Calculated properties

[EAM (force field)] Ti2TaNi2Al5 (space group P4/mbm) (remark: doubtful: it relaxed to a cell whose proportions differ from the given one's by over 8%): bulk modulus = 88 GPa
[MGGAC] dichromium carbide (space group R-3m): density of states within about 0.2 eV of the Fermi level = 0.807 states/eV per atom, mean Fermi velocity = 3.204 10⁵ m/s
[r2SCAN] Ti5Ta (space group P-62m), Hf substituting for Ta, 1 in 6: lattice constant a = 5.091 Å, lattice constant c = 4.703 Å, mean distance from the doped site to its 12 nearest neighbours = 2.951 Å, change in volume per atom = 0.621 %
[r2SCAN] Mn10FeOs (space group P1): density of states within about 0.4 eV of the Fermi level = 1.243 states/eV per atom, energy of mixing from Mn5Fe and Mn5Os in the Cm structure = -5.502 meV/atom
[r2SCAN] Cr2Ti3NbN6 (space group P3m1), Bi-for-Nb substitution (Bi_{Nb}), 1/4 substitution: density of states within about 0.4 eV of the Fermi level = 0.321 states/eV per atom, spin polarisation near the Fermi level = -13.88 %, net spin moment of the cell = 18.15 μB, largest spin moment on one atom = 2.517 μB
[AM05] PdNiGa (space group P4/nmm): density of states within about 0.4 eV of the Fermi level = 0.681 states/eV per atom
[HSE06] Fe6PtPdNi4 (space group P4mm): density of states within about 0.4 eV of the Fermi level = 0.409 states/eV per atom, spin polarisation near the Fermi level = -47.04 %, largest spin moment on one atom = 3.344 μB
[SevenNet-l3i5+D3(BJ) (machine-learned potential)] Cd3HgSe4 (space group Pm), neutral vacant Se site (Va_{Se}) (site 1 of 4), 32-atom cell, μ_i = μ_i(pure element): formation energy = 2.02 eV